Compound & Symmetry & System & Method & E_vac − EF [eV] \\
\hline
Sc₂Zr₂N₃ (001) & C2/m & - & DFT-r2SCAN & 3.50 \\
PaZrCo & Fddd & (012) surface, no spin & DFT-r2SCAN & 3.44 \\